At the PBEsol level, polar orthorhombic (Pca21) ZrO2 with Ba on 3.12% of the cation sites and compensating vacancies on 1.56% of the O sites ((001) film at 0% biaxial strain, one quasi-random Zr31BaO63 cell, single domain, axis 1 the long one and 3 along the polarization as counted from fluorite) (remark: not checked against measurements) shows a piezoelectric constant e33 of -1.52 C/m², a piezoelectric constant e31 of -1.52 C/m², a piezoelectric constant e32 of -1.94 C/m², a piezoelectric constant e15 of -0.26 C/m² and a piezoelectric constant e24 of 0.69 C/m². According to r2SCAN+rVV10, polar orthorhombic (Pca21) HfO2 with Mo on 6.25% of the cation sites and compensating vacancies on 3.12% of the cation sites (stress-free, one quasi-random Hf29Mo2O64 cell, single domain, axis 1 the long one and 3 along the polarization as counted from fluorite) (remark: not checked against measurements) has a piezoelectric constant e33 of -1.65 C/m², a piezoelectric constant e31 of -2.44 C/m², a piezoelectric constant e32 of -1.75 C/m², a piezoelectric constant e15 of -0.33 C/m² and a piezoelectric constant e24 of 0.53 C/m².